Calculated properties

Task: estimate the r²SCAN+U+rVV10 result for Fe1 H1 Mn1 O3 (Pnnm).
Answer: largest atomic moment 4.12 μB, magnetisation 0.00 T and lead of parallel spins over the best other order -91 meV per magnetic atom